Calculated properties

Calculations on Sn2ZrTiO6 (space group P4/mmm) with SevenNet-0 (machine-learned potential) yield a min. optical phonon freq. at Γ (imag. as negative) of -248.2 cm⁻¹.

With PBE+D3(BJ), we obtain for MoSSe (space group P-3m1) (under biaxial strain of -1.5% in the (0001) plane) a min. optical phonon freq. at Γ (imag. as negative) of 33.94 cm⁻¹.

With PBE+D3(BJ), we obtain for 2H-WSe2 (space group P63/mmc) (-2.25% biaxial strain parallel to (0001), zero out-of-plane strain) a min. optical phonon freq. at Γ (imag. as negative) of 29.99 cm⁻¹.

With PET-MAD-S 1.6 (machine-learned potential), we obtain for Si5C3Ge2 (space group P3m1) a min. optical phonon freq. at Γ (imag. as negative) of 29.26 cm⁻¹.

With PET-OMat-S (machine-learned potential), we obtain for Al3Sn (space group I4/mmm) a min. optical phonon freq. at Γ (imag. as negative) of 78.77 cm⁻¹.

With SevenNet-l3i5 (machine-learned potential), we obtain for AuCu3-type ScIn3 a min. optical phonon freq. at Γ (imag. as negative) of 69.92 cm⁻¹.

Calculations on corundum-type In2O3 (space group R-3c) (applied [1-100]–[0001] shear of +4.5%) with r2SCAN+D3(BJ) yield a min. optical phonon freq. at Γ (imag. as negative) of 126.8 cm⁻¹, a one-third of the trace of the high-frequency dielectric tensor of 4.450 and a direction-averaged n(0) of 2.110. In experiments on unstrained In2O3 (Ia-3), the electronic permittivity is 4.5 and the refractive index is 2.043 (single crystal, at 800 nm).

Calculations on KNbS3 (space group R3m) with PBE yield a min. optical phonon freq. at Γ (imag. as negative) of 87.28 cm⁻¹, a one-third of the trace of the high-frequency dielectric tensor of 10.23 and a direction-averaged n(0) of 3.199.